Compound & Symmetry & System & Functional & Remark & Result \\
\hline
In-Zn-O in the amorphous phase (In:Zn at. ratio 5:1) & - & O atom (bonded to 3 In and 1 Zn; 2.59 Å from the defect) at an O vacancy holding one H (charge +1; as H on metal; the missing O was bonded to 2 In and 1 Zn; nearest metals Zn at 1.9 Å, In at 2.2 Å, In at 2.6 Å, Zn at 2.7 Å and In at 3.3 Å) & LAK on r²SCAN geometries & such values missed their lab check; a learned potential made the glass; includes a lasting rearrangement of the glass; the sign means little, as η is near 1 & C_Q(¹⁷O) 0.58 MHz \\
InAs (F-43m) with Hf on 3.12% of the In sites (5.6×10²⁰ cm⁻³) & - & periodic array of neutral dopants, at the undoped r2SCAN+rVV10 lattice, no spin-orbit coupling & LAK on r²SCAN geometries & the same calculation in HSE06 missed its lab check; dopant states pin the Fermi level, so the carrier count is an estimate & calculated shift in bandgap energy from the undoped to the doped crystal (host-like band edges) 0.168 eV \\
nickel monoaluminide & Pm$\bar{3}$m & vacancy-mediated migration of Sc, on Al's site, paired with a vacancy of Al & r2SCAN & - & Bader charge on Sc at the saddle point 1.50 e; magnetic moment of Sc at the transition state 0 μ_B; defect relaxation volume in the saddle-point configuration 7.3 Å^3; d$_{min}$(Sc-Ni) at the TS 2.51 Å; d$_{min}$(Sc-Al) at the TS 2.86 Å \\
amorphous 1:4:1 indium-gallium-zinc oxide & - & O atom (neighbours Ga at 1.90 Å (which has 4 O), Ga at 1.92 Å (4 O), In at 2.08 Å (4 O); 2.44 Å from the defect) at an O vacancy (charge 0; the missing O was bonded to 3 Ga; nearest metals Ga at 1.4 Å, Ga at 1.7 Å, Ga at 2.0 Å, Ga at 3.3 Å and Ga at 3.7 Å) & LAK ΔSCF on r²SCAN geometries & not checked against measurements; a learned potential made the glass; includes a lasting rearrangement of the glass & O 1s core-level binding energy shift relative to the O average in the defect-free film 0.58 eV \\
ferroelectric strontium bismuth tantalate & - & $\mathrm{B_{Ta}}$ center & r2SCAN & this charge state isn't settled & d$_{min}$(B–O), q = +3 1.39 Å; B off-site displacement, q = +3 1.20 Å; d$_{min}$(B–O), q = +2 1.41 Å; B off-site displacement, q = +2 1.08 Å; d$_{min}$(B–O), q = +1 1.46 Å; B off-site displacement, q = +1 0.95 Å \\
Ti$_2$AlN & P6$_3$/mmc & diffusion of interstitial Sn & r2SCAN & not checked against measurements & migration barrier within the (001) plane 1.24 eV; upper-bound activation energy for migration in three dimensions 12.98 eV; highest saddle-point energy along the Sn diffusion path relative to bulk Sn 3.40 eV \\
amorphous HfOF2 & - & reaction Hf* + 4 F* + 2 Sn(acac)2(g) → Hf vacancy + HfF2(acac)2(g) + 2 SnF(acac)(g) at a top Hf atom (originally bonded to 6 F), 1.39 nm² cell & ωB97M-V//r²SCAN+rVV10 & r2SCAN+rVV10 missed its lab check on which materials etch; one site of one small amorphous model & ΔE$_{rxn}$ per atom removed (overall reaction) 2.01 eV \\
a single Pd adatom on TiN(111), with a full layer of O in the places of the next N & - & unreacted with the surface & PBEsol & the same calculation in r2SCAN+rVV10 missed its lab check; an idealized termination & E$_b$ = E$_{slab}$ + E$_{atom}$ − E$_{slab}$+atom 1.77 eV \\
zinc blende gallium arsenide & F$\bar{4}$3m & nearest-neighbor $\mathrm{Si_{Ga}}$–$\mathrm{Vac_{As}}$ pair, charge +1, spin 1/2, about Cs symmetry, nucleus: Ga with 4 As at 2.44 to 2.49 Å, 4.04 Å from the atom with the most spin, mean of 2 alike & r²SCAN on HSE06 geometries & this charge is never the stable one & Voronoi atomic spin population ρ 0.027 electrons \\
ordered In$_{0.5}$Al$_{0.5}$P & P$\bar{4}$m2 & $\mathrm{Ge_{P}}$ center & HSE06 & not checked against measurements & zero-phonon line energy E$_{ZPL}$ for capture of an electron by the defect with charge 0 1.61 eV; relaxation energy for electron capture in charge state 0 0.30 eV; mean energy of the phonons coupled to electron capture by a center of charge 0 29 meV; lower bound on the HR factor for electron capture at charge 0 10.3; classical barrier height E$_b$ for radiationless electron capture at defect charge 0 1.43 eV; peak emission energy E$_{em}$ for electron capture at charge 0 (if radiative) 1.31 eV \\
Ni$_2$Al$_3$ & P$\bar{3}$m1 & free-standing (11$\bar{2}$0) slab, 0.8 nm thick,, 4 atomic layers & RPBE on rescaled r²SCAN geometries & - & density of states at the Fermi level 0.419 states/(eV atom) \\
amorphous 1:1:4 indium-gallium-zinc oxide & - & H atom (neighbours Zn at 1.62 Å (which has 3 O), Zn at 1.69 Å (4 O); nearest O at 2.72 and 2.80 Å) at an O vacancy holding one H (charge -1; as H on metal; the missing O was bonded to 1 Ga and 2 Zn; nearest metals Ga at 1.6 Å, Zn at 1.7 Å, Zn at 2.3 Å, Zn at 3.1 Å and Zn at 3.2 Å) & r2SCAN & such values missed their lab check, which had only other elements; a learned potential made the glass; metals trap two of the electrons, and in HSE06 such forms are almost never as stable as charge +1 & ²H quadrupole coupling constant C_Q 0.079 MHz; electric-field-gradient (EFG) asymmetry η 0.28 \\
clean GaN(10$\bar{1}$0) surface & - & ordered monolayer of the phosphonic acid C11H23O3P (R-PO(OH)2 → RPO3H* + H*, R = undec-10-enyl, H* on a surface anion), 2.43 molecules per nm², 2 per cell & BEEF-vdW on rev-vdW-DF2 geometries & this kind of calculation missed its lab check; such changes were mostly too negative; protons moved, so the layer isn't quite the equation's product & coating-induced work function change Δφ from the vacuum level shift under flat-band conditions 1.10 eV \\
m-hafnium oxide & - & nearest-neighbor $\mathrm{Sr_{Hf}}$–$\mathrm{W_{Hf}}$ pair, charge -1, spin 1/2, about C1 symmetry, nucleus: O with 1 W at 1.91 Å, 1 Hf at 2.07 Å and 1 Sr at 2.46 Å, 1.91 Å from the atom with the most spin & DD-PBE0 on HSE06 geometries & - & isotropic hyperfine interaction with the oxygen-17 nucleus 0.48 MHz; anisotropic part b of the ¹⁷O hyperfine interaction (A∥ = a$_{iso}$ + 2b) -10.8 MHz; Voronoi atomic spin population ρ 0.068 electrons \\
Na_1 on Rh(100) & - & - & transition-state theory on r²SCAN+rVV10 & this method missed its lab check on barriers; the program warned about an electronic state & jump rate per path along the easiest diffusion direction at 25 °C 2.5e+10 s⁻¹; jump rate per path along the easiest diffusion direction at 100 °C 6.1e+10 s⁻¹ \\
monoclinic ZrO2 & P21/c & Si on Zr's site next to Sr on Zr's site, in its lowest form at each charge & HSE06 & not checked against measurements & P$_{min}$ (q = -2, E$_F$ at VBM), lowest principal value of the elastic dipole tensor P$_{ij}$ (P > 0 for expansion) 16.1 eV; middle eigenvalue of the elastic dipole tensor, charge state -2, E$_F$ at the valence band maximum (positive for lattice expansion) 20.3 eV; highest principal component of the elastic dipole tensor, P$_{max}$ (charge state -2, Fermi level at the valence band maximum, positive for expansion of the host) 29.6 eV \\
amorphous Si$_3$N$_4$ surface with 4.3 F/nm² and 4.3 NH/nm² & - & etch step F2(g) → F (on a further H) + F (on a further Si), with the surface's N-Si and Si-N and N-H and Si-N parted, which frees HF, with the surface's N-Si, N-Si and N-N formed (the first reaction of F2 near the Si-N back bond (to *NH) of (*N)2(*NH)SiF), at a site with one Si that starts bonded to F at 1.59, N at 1.69, N at 1.80 and N at 1.84 Å, 1.16 nm² cell & r²SCAN+rVV10 & one patch of a glass that a learned potential made; one site of one small amorphous model; the surface is metastable, as it has a lower form & highest occupied orbital energy of the initial slab on the absolute vacuum scale -6.24 eV; pre-reaction lowest unoccupied energy level of the slab with respect to vacuum -2.20 eV \\
non-crystalline Si$_2$N$_2$O with 1.7 NH$_2$, 3.4 OH and 3.4 NH terminations per nm² & - & C atom (in C2HF3O2; bonded to 2 O and C, and to N of the surface) of reacted CF3COOH (inserted into a surface Si-N bond), coverage 0.85 per nm² & PBEsol ΔSCF on r²SCAN+rVV10 geometries & its lab check passed, but had no case like this; one small patch, and a learned potential made the glass; the surface is metastable, as it has a lower form; other products may be lower & C 1s core ionization energy (relative to the vacuum level of the surface with no adsorbate, calibrated using one experimental peak) 294.63 eV \\
ordered Hf$_{0.5}$Zr$_{0.5}$O$_2$ & Pc & nearest-neighbor $\mathrm{La_{Zr}}$–$\mathrm{W_{Hf}}$ pair, polar orthorhombic phase, Hf and Zr in alternate (001) planes, charge 0, spin 1/2, about C1 symmetry, nucleus: W with 7 O at 1.85 to 2.28 Å, part of the defect and with the most spin & PBEsol on HSE06 geometries & transition-metal guests' couplings missed their lab check; much of the isotropic part may be the PAW potential's error; the PAW potential made test molecules' isotropic parts too large; the orbital term is left out, and may be large; the isotropic part lacks core polarization & A$_{iso}$(¹⁸³W) -111 MHz \\
F-43m ZnSe with [Na_Zn] = 1.4×10²¹ cm⁻³ (6.25% of Zn sites) & - & periodic array of neutral dopants, at the undoped r2SCAN lattice, no spin-orbit coupling & HSE06 on r²SCAN geometries & not checked against measurements & Fermi velocity relative to that of the undoped band, corrected for supercell zone folding 0.85; spectral weight retained by the unfolded band at E$_F$ 79 %; sodium admixture in the band at the Fermi energy 0.4 %; replaced-atom character of the undoped band at the Fermi surface 1.2 % \\
Ru$_2$Al$_3$ & I4/mmm & vacancy-mediated migration of Nb, on Al's site, paired with a vacancy of Al, rich limits set by the pure elements or spontaneous vacancies, ignoring other compounds & r2SCAN & this method missed its lab check; a lower, disordered structure isn't counted; an upper bound; diffusion in real samples may be far faster & Q with thermal equilibrium vacancies (Ru-rich limit) 3.28 eV; Q with thermal equilibrium vacancies (Al-rich limit) 4.55 eV \\
clean cubic TaN(100) in a distorted geometry & - & surface Ta atom (bonded to H and 5 N; 0.6 Å below the adsorbate-free surface's top heavy atom; one of 3 alike) beside reacted SiH3Cl (split into SiH2 (on N and Ta), H (on Ta) and Cl (on Ta)), coverage 0.65 per nm² & r²SCAN ΔSCF on r²SCAN+rVV10 geometries & its lab check passed, but had no case like this; the thin slab distorts; the surface is metastable, as it has a lower form; the slab is probably too thin, so it may be 0.4 eV off; its calibration, in a metal, may not carry over; other products may be lower & BE(Ta 4f7/2) relative to the Fermi edge with single-line experimental calibration 23.76 eV \\
ZnO (P63mc) with Bi on 1.39% of the Zn sites (5.9×10²⁰ cm⁻³) & - & periodic array of neutral dopants, at the undoped r2SCAN lattice, no spin-orbit coupling & TASK on r²SCAN geometries & the same calculation in HSE06 missed its lab check & E$_F$ − E$_{VBM}$ 2.886 eV; shift of the absorption edge to higher energy 0.912 eV; optical effective mass of electrons m*$_{opt}$ 0.424 mₑ; ħω_p 1.38 eV \\
sulfur-vacancy–hydrogen complex near the interface of amorphous-HfO$_2$-capped monolayer WS$_2$ & - & 1.5 Å into the monolayer WS2 from interface 1 & HISS & one site in one model; one charge is only metastable; the same calculation in HSE06 missed its lab check & defect level (-2/-3) above the valence band edge of monolayer WS$_2$ 3.04 eV \\
Hf$_{0.5}$Zr$_{0.5}$O$_2$, polar orthorhombic Pca21 structure, O sublattice 1.56% vacant with no charge compensation & - & (001) film at +2% biaxial strain, one quasi-random Hf16Zr16O63 cell, uniform polarization reversal with oxygen crossing the cation planes, through Pbcm & r²SCAN+rVV10 & - & volume per cation at the transition state 32.99 Å^3; calculated band gap (at the transition state) 1.9 eV \\
In-Ga-O in the amorphous phase (In:Ga at. ratio 1:2) & - & O atom (bonded to 3 In and 1 Ga; 3.99 Å from the defect) at an O vacancy holding two H (charge 0; as two H on metals; the missing O was bonded to 3 Ga; nearest metals Ga at 1.9 Å, Ga at 2.3 Å, Ga at 2.4 Å, Ga at 2.9 Å and Ga at 3.0 Å) & LAK on r²SCAN geometries & such values missed their lab check; a learned potential made the glass & C_Q(¹⁷O) 4.20 MHz \\
amorphous In-Ga oxide (In:Ga = 1:5) & - & O atom (neighbours Ga at 1.81 Å (which has 4 O), In at 2.18 Å (6 O), In at 2.32 Å (5 O); 3.13 Å from the defect) at an O vacancy holding one H (charge -1; as H on metal; the missing O was bonded to 1 In and 2 Ga; nearest metals Ga at 1.7 Å, In at 1.9 Å, Ga at 2.1 Å, Ga at 3.1 Å and Ga at 3.6 Å) & r²SCAN ΔSCF & not checked against measurements; a learned potential made the glass; metals trap two of the electrons, and in HSE06 such forms are almost never as stable as charge +1; without the cell's charged background, about 0.2 eV higher per unit of positive charge & O 1s core-level binding energy shift relative to the O average in the defect-free film -0.93 eV \\
reaction Ru(C6H6)(tmm)* → Ru(tmm)* + C6H6* on Ru(0001) precovered with 10.1 H per nm² & - & 1.59 nm² cell, tmm: trimethylenemethane & RPBE//rev-vdW-DF2 & the search may have missed a lower arrangement of the layer; the clean surface's value is doubtful; DFT didn't follow the whole path & transition-state destabilization relative to the clean surface, both energies referenced to the gas (positive = less stable) -0.02 eV \\
tantalum at the coincidence-lattice interface of rhodium (111) with the nitrogen-terminated (111) face of TiN & - & one solute atom per 1.00 nm², matched at 16:13 surface cells, rotated by 13.9°, TiN strained by -0.4% and -0.4% & r2SCAN & this method missed its lab check; an idealized interface, with no sites tried inside the TiN; the host has moments that may be an artifact & Rice-Wang change in work of separation per solute atom, solute on the Rh fracture surface (negative if embrittling) 0.62 eV; change in ideal work of separation per area, solute remaining on the Rh surface 0.10 J m⁻² \\
SiHCl$_2$ adsorbate on the Ni/Si-terminated NiSi(111) surface carrying 1.9 C2H5C5H4 per nm² & - & 1.54 nm² cell & rev-vdW-DF2 & - & shortest adsorbate-surface Si-Si bond length 2.35 Å; Cl–Si bond length in the adsorbate 2.10 Å; Si–H bond length in the adsorbate 1.49 Å \\
amorphous InGaZnO4 (cooled at 270 K/ps) & - & Zn atom (with a share of the trapped electrons; neighbours O at 1.91 and 1.93 Å; nearest metal In at 2.61 Å; 1.48 Å from the defect) at an O vacancy with one H 3.6 Å away (charge -1; as H on metal; the missing O was bonded to 2 In and 1 Ga; the metals nearest to the vacant site are Zn at 1.5 Å, In at 1.9 Å, Zn at 2.1 Å, Zn at 2.6 Å and Ga at 3.0 Å) & LAK on r²SCAN geometries & such values missed their lab check; a learned potential made the glass; metals trap two of the electrons, and in HSE06 such forms are almost never as stable as charge +1; includes a lasting rearrangement of the glass & C_Q(⁶⁷Zn) 44.3 MHz; electric-field-gradient (EFG) asymmetry η 0.24 \\
reactant complex of the gas-phase abstraction Rh(EtCp)(cod) + OH → Rh(cyclo[CH2CH2CHCHCH2CHCHCH])(EtCp) + H2O & - & doublet; cod: 1,5-cyclooctadiene & PW6B95-D3(BJ)//ωB97X-D3(BJ) & not checked against measurements & enthalpy relative to the separated reactants at 298 K -73.4 kJ/mol \\